the reaction HCl* → Cl* + H* on Si-terminated C54-TiSi2(111) / harmonic transition-state theory on r²SCAN+rVV10//rev-vdW-DF2 (remark: the same calculation in rev-vdW-DF2 missed its lab check on barriers) / log10 of the rate constant of the forward reaction in s⁻¹ at 200 °C 11.3 / log10 of the rate constant of the forward reaction in s⁻¹ at 300 °C 11.3 / log10 of the rate constant of the forward reaction in s⁻¹ at 400 °C 11.3 / log10 k_b (s⁻¹ per site, unit coverages) at 300 °C 2.8 / log10 of the reactive uptake coefficient per gas-surface collision at T = 300 °C -0.9
tBuNH2 adsorbed on bare CoSi2(111), ending in a Si-Co-Si trilayer, associative (non-dissociative) adsorption at 0.91 nm⁻² / rev-vdW-DF2 (remark: not checked against measurements) / E_ad (negative values indicate attraction to the surface) -1.27 eV
a single Cu adatom on Mo(110) with Pt in a quarter of its top layer / transition-state theory on PBEsol with r²SCAN+rVV10's prefactor (remark: not checked against measurements; the added element's arrangement is assumed) / adatom hop rate per path along the easy diffusion direction at 25 °C 88000 s⁻¹ / adatom hop rate per path along the easy diffusion direction at 100 °C 2.8e+06 s⁻¹ / adatom hop rate per path along the easy diffusion direction at 250 °C 1.5e+08 s⁻¹ / adatom hop rate per path along the easy diffusion direction at 400 °C 1.3e+09 s⁻¹
bare RuAl(110), B atom (in B2H4; bonded to 2 H and B, and to 2 Ru of the surface) of reacted B2H6 (split into B2H4 (on Ru) and 2 × H (on Ru)), coverage 1.00 per nm² / r²SCAN ΔSCF on r²SCAN+rVV10 geometries (remark: not checked against measurements; other products may be lower) / vacuum-referenced B 1s binding-energy shift (work function of the adsorbate-free surface added) vs. gas-phase B₂H₆ (B bonded to 4 H and B) -2.71 eV / initial-state term of ΔE_B(B 1s) relative to B bonded to 4 H and B in gaseous B₂H₆ (adsorbate-free work function φ added to the surface E_B) 1.33 eV / B 1s binding-energy shift due to final-state screening (relative to B with bonds to 4 H and B in B₂H₆ vapour, after adding the adsorbate-free surface's work function) -4.04 eV
nickel disilicide (NiSi₂) in Fm3̄m, freestanding 1.24 nm thick membrane with (111) surface orientation, made, atomic layers: 12, termination: Si on Ni (both surfaces), as-cut outer layer spacing: 0.78 Å, adsorbate: F (ordered, top surface), coverage: 8 atoms/nm², temperature: 300 K, current direction: [12̄1] / RPBE on rescaled r²SCAN geometries (remark: not checked against measurements) / ballistic conductance per width G/W at -0.2 eV relative to the Fermi level 8.03 G₀/nm / ballistic conductance per width G/W at -0.1 eV relative to the Fermi level 7.49 G₀/nm / ballistic conductance per width G/W at +0.1 eV relative to the Fermi level 8.39 G₀/nm / ballistic conductance per width G/W at +0.2 eV relative to the Fermi level 8.67 G₀/nm
α-cristobalite SiO2(101) with 4.9 single silanols per nm², F atom (bonded to Si of the surface) of reacted XeF2 (split into FHOXe (with OH from the slab, with no bond to the surface) and F (on Si)), coverage 0.61 per nm² / r²SCAN on r²SCAN+rVV10 geometries (remark: other products may be lower) / ground-state Bader charge of F -0.85 e / F Bader charge (core-hole state, incl. hole charge) -0.02 e / increase in the adsorbate's Bader electron population with the core hole (an overestimate of the charge transfer) 0.12
amorphous phase of In-Ga-Zn-O with 4:2:3 cation stoichiometry, O atom (bonded to 2 In, 1 Ga and 1 Zn; 3.52 Å from the defect) at interstitial H (charge -1; as a hydroxyl; nearest metals Ga at 2.2 Å, Zn at 2.2 Å, Ga at 2.5 Å, Zn at 2.6 Å and In at 3.1 Å) / r2SCAN (remark: not checked against measurements; a learned potential made the glass; metals trap two of the electrons, and in HSE06 such forms are almost never as stable as charge +1; includes a lasting rearrangement of the glass; without the cell's charged background, about 0.2 eV higher per unit of positive charge; with the core hole its sign may differ) / initial-state ΔBE(O 1s) vs. the O mean in the defect-free film -0.14 eV / change in the atom's initial-state O 1s binding energy on introducing the defect -0.15 eV
clean W(110), tetrakis(dimethylamido)hafnium adsorbed on a full inhibitor layer of N,N-dimethylaniline (bound by PhNMe2 → C8H10N* + ½ H2; 2.0 per nm²), cell footprint 1.48 nm², gas pressure set to 10 Pa / transition-state theory on rev-vdW-DF2//r²SCAN+rVV10 (remark: not checked against measurements; with estimated vibrations) / log10 of the equilibrium fractional coverage by the intact molecule at 250 °C, ignoring reactions -8.8
tantalum nitride (TaN) in P6̄2m, H bound to the Ta vacancy, energetically preferred Ta site, 3 Ta and 6 N around H, vacancy creation energy counted, H supplied by H₂ gas, removed Ta transferred to its elemental reservoir / PBEsol on rescaled r²SCAN geometries (remark: not checked against measurements) / E_sol (no ZPE) 2.81 eV / solution energy including r2SCAN zero-point energy 2.92 eV
cobalt monosilicide (CoSi) in P2₁3, (100) surface, outer planes as cut: Si/Co/Co/Si at depths of 0.0/0.1/1.3/1.4 Å / r²SCAN+rVV10//rev-vdW-DF2 (remark: not checked against measurements) / electron work function 4.8 eV [expt.: CoSi (P213): work function 4.87 eV (polycrystal)]
NH₃ on Cl-precovered Rh(111) (6.0 Cl/nm²), 1.01 nm² surface supercell / rev-vdW-DF2 / net QTAIM charge on the adsorbate 0.22 e / work function shift upon adsorption -0.45 eV / highest harmonic vibrational frequency of the adsorbate 3391 cm^-1
clean anatase TiO₂(101) surface, etch step *TiBr2 + HBr(g) → *TiBr2-Br + H (on 1 O) (HBr splitting its H-Br bond; once the site has reacted with 2 HBr), 1.16 nm² supercell / r²SCAN+rVV10 (remark: the reference surface relaxed to a lower form; the saddle covers only a later part of the step; the site starts with other ligands than the equation's) / theoretical thin-slab bandgap (transition state, surface states included) 1.95 eV
HfN (hafnium mononitride) in Fm$\bar{3}$m, gold incorporated on the nitrogen sublattice, rich limits set by the pure elements or spontaneous vacancies, ignoring other compounds / optB86b-vdW on r²SCAN geometries (remark: not checked against measurements) / solution energy of Au under Hf-rich conditions, relative to bulk Au 4.44 eV / solution energy of Au under N-rich conditions, relative to bulk Au 6.10 eV
V₂O₅ model cluster VO(OH)₂-OVO(OH)₂ at the first transition state of its vanadium–oxygen bond cleavage by HCl in aqueous medium, 3 further explicit waters, etchant at 1 mol/L, its parts already together, a path on which the metal first binds the new group; at this point: V-Cl forms and H transfer / B3LYP-D4/C-PCM / V-O bond distance (bond to the leaving group) 2.031 angstrom / magnitude of the unstable-mode frequency 691 cm^-1 / incipient V–Cl bond length 2.414 angstrom / entering group–reaction centre–leaving group angle 80 deg
zirconium ruthenium antimonide (Zr₅RuSb₃) in P6₃/mcm, geometry optimized at the r²SCAN level / LAK / Sharvin conductance per unit area through the (0001) plane 0.454 ×10¹⁵ S/m² / Sharvin conductance per unit area through the (101̄0) plane 0.313 ×10¹⁵ S/m² / Sharvin conductance per unit area through the (112̄0) plane 0.315 ×10¹⁵ S/m² / Sharvin conductance per unit area through the (101̄1) plane 0.410 ×10¹⁵ S/m²
gas-phase dissociative ionization e⁻ + 1,2,4,5-C6H2F4 → C6HF4⁺ (SMILES Fc1[c]c(F)c(F)cc1F) + H + 2 e⁻, parent molecule: 1,2,4,5-tetrafluorobenzene / B2GP-PLYP-D3(BJ)//ωB97X-D3(BJ) (remark: this method's mean absolute error is over its lab check's limit; a ground state's spin is unsure) / 0 K thermochemical threshold energy 14.46 eV
H₂S on the clean rutile SnO₂(110) surface, coverage 0.78 per nm², reacted: split into SH (on Sn) and H (on O), 1 S-H bond opened / r²SCAN+rVV10 / ΔE_c,nl on adsorption (nonlocal dispersion term) -0.22 eV
6L MoS₂ (AbA/BcB/CaC/AbA/BcB/CaC), stacking sequence read from the bottom up, capital letters denote anions / LDA (remark: not checked against measurements) / difference in mean electrostatic potential at the atomic sites (layer 2 minus layer 1, counted from the bottom) -68.8 mV / difference in mean electrostatic potential at the atomic sites (layer 3 minus layer 2, counted from the bottom) -83.4 mV / difference in mean electrostatic potential at the atomic sites (layer 4 minus layer 3, counted from the bottom) -83.2 mV / difference in mean electrostatic potential at the atomic sites (layer 5 minus layer 4, counted from the bottom) -83.3 mV / difference in mean electrostatic potential at the atomic sites (layer 6 minus layer 5, counted from the bottom) -96.8 mV
Cl occupying an interfacial Si site in the coincidence-matched Si-terminated CoSi₂(111)/N-terminated WC-type TaN(0001) heterostructure, lowest-energy site, one solute atom per 0.86 nm², 7:12 surface unit cell match, twist angle 10.9°, TaN strain -2.2% and -2.2% / r2SCAN (remark: an idealized interface, with no sites tried inside the TaN; a lower structure may exist; the clean interface may be only metastable) / minimum Cl-Co distance from the solute 2.20 angstrom / minimum Cl-Si distance from the solute 2.69 angstrom / minimum Cl-N distance from the solute 2.98 angstrom / q_Bader of the Cl solute -0.59 e / Voronoi cell volume of the Cl solute 14.5 Å3
GaN in P63mc, Cr on Ga's site at the threading screw (c-type) dislocation, Burgers vector [0001], line along [0001], lowest core structure found, one defect per 10.4 Å of line / r2SCAN (remark: this method missed its lab check in Si; an electronic state is unsure) / defect–dislocation interaction energy, attraction counted as positive, Fermi energy 1.02 eV above the valence band edge 1.08 eV / defect–dislocation interaction energy, attraction counted as positive, Fermi energy 2.25 eV above the valence band edge 1.39 eV
low-k organosilicate glass (SiCOH) with a 1:1 CH3:Si ratio (Si₂₂C₂₂O₃₃H₆₆ supercell), reaction Si-O + HF → Si-F + H-O of one molecule with one Si-O bond, for one representative 1.62 Å Si–O bond, attacked Si coordinated by 3 O and 1 C, leaving O by 2 Si, Si–O–Si angle 150° / r²SCAN on r²SCAN+rVV10 geometries (remark: the same calculation in r2SCAN+rVV10 missed its lab check on reaction energies; the glass is a bond-switching model) / ΔE_rxn (vs. free molecule + empty glass, negative = favourable) -0.41 eV
isolated neutral H–Ar diatomic system, state: lowest found, energy reference: free atoms / scalar-relativistic r²SCAN (remark: not checked against measurements) / E_int at R = 0.25 Å 313.8 eV / E_int at R = 0.3 Å 224.7 eV / E_int at R = 0.35 Å 165.2 eV / E_int at R = 0.4 Å 123.0 eV / E_int at R = 0.45 Å 92.13 eV / E_int at R = 0.5 Å 69.39 eV
molybdenum phosphide (MoP) in P6̄m2, free-standing [101̄0] NW (diameter 0.92 nm), 26 atoms per unit cell, composition Mo₁₃P₁₃, T = 300 K, transport along the wire axis / r2SCAN (remark: not checked against measurements; magnetic here, unlike the bulk, perhaps spuriously; functionals differ widely on its moments; very sensitive to the Fermi level) / G_ball (ΔE_F = -0.2 eV) 2.87 G₀ / G_ball (ΔE_F = -0.1 eV) 2.17 G₀ / G_ball (ΔE_F = +0.1 eV) 2.24 G₀ / G_ball (ΔE_F = +0.2 eV) 3.11 G₀
zinc blende aluminum arsenide, arsenic vacancy (V_As), charge +1, atom: Al with 3 As at 2.46 Å, 2.4 Å from the defect / HSE06 ΔSCF on r²SCAN geometries (remark: such values missed their lab check, which had only other elements) / ΔBE(Al 2p) vs. defect-free bulk 0.50 eV
one Bi atom on free-standing pristine monolayer h-BN, where it lands / r²SCAN+rVV10 / net Bader charge of Bi 0.03 e / Hirshfeld spin population of Bi, N↑ − N↓ 2.82 μB / total spin moment of the cell 3 μB / r_min(Bi–N) 3.54 angstrom / r_min(Bi–B) 3.77 angstrom
diamond (carbon), interstitial nitrogen atom (Nᵢ), defect charge of -1 / PBEsol (remark: from a small supercell, whose images affect the defect strongly) / minimum nitrogen–carbon separation r_min 1.27 angstrom / bond-stretching force constant k between N and its nearest C neighbor 63.8 eV/Å² / nitrogen–carbon separation for the 2nd to 3rd closest neighbouring carbon atoms 1.37 angstrom / N–C stretching force constant for the 2nd to 3rd nearest C atoms 31.5 eV/Å²
Ta_Ti substitutional defect in amorphous TiN, mean across local environments, one per site / r2SCAN (remark: a learned potential made the glass) / net Bader charge of Ta 1.86 e / Bader atomic volume of Ta 13.3 Å3 / Ta magnetic moment 0.0 μB / first-neighbour distance of the Ta atom 2.04 angstrom
[Ru(H₂O)₆]³⁺(aq) + C₂H₃N₃(aq) ⇌ [Ru(C₂H₃N₃)(H₂O)₅]³⁺(aq) + H₂O, ligand, in any protonation state: 1,2,3-triazole / r²SCAN-D4/SMD//B3LYP-D4 with 12 explicit outer waters (remark: the same calculation in ωB97M-V/SMD missed its lab check; the method's mean absolute error on like measurements is 1.9 log units) / log10 of the complex formation constant at 25 °C 8.2
surface species AlH₂(pentane-2,4-dionato) on aluminum/cobalt-terminated CoAl(110), acac: acetylacetonate / r²SCAN+rVV10//rev-vdW-DF2 (remark: the same calculation in rev-vdW-DF2 missed its lab check on binding energies; some starts fell apart, so it may be short-lived; the slab's lower magnetic state isn't used) / ΔG_ads (harmonic approximation, 200 °C, 10 Pa) -2.64 eV / ΔG_ads (harmonic approximation, 300 °C, 10 Pa) -2.36 eV / ΔG_ads (harmonic approximation, 400 °C, 10 Pa) -2.09 eV
CaF₂(111) surface, reaction Ca* + F* + SiBr4(g) → CaBr* + SiFBr3(g) at a top Ca atom (originally bonded to 7 F), surface unit cell of 1.52 nm² / RPBE//r²SCAN+rVV10 (remark: not checked against measurements) / energy change on ligand uptake -0.46 eV
bond cleavage in isolated C₃F₃⁻ giving CF₂⁻ + C₂F, parent molecule: trifluoropropargyl radical / ωB97M-V//ωB97X-D3(BJ) (remark: not checked against measurements) / dissociation energy (T = 0 K) 5.92 eV
HF₂⁻ attack on a Ge(OH)₂F-SiH₃ cluster representing SiGe with Ge–Si bond rupture in aqueous medium, plus 3 explicit H2O, etchant conc. 1 M, proceeding associatively / B3LYP-D4/C-PCM (remark: this method missed its lab check; B3LYP-D4 and ωB97M-V disagree, so the saddle may be misplaced; ωB97M-V's barriers for Ge and SiGe are far above those from measured etch rates) / Gibbs free energy rise ΔG (25 °C, between the two barrier-defining points of ωB97M-V) 187.6 kJ/mol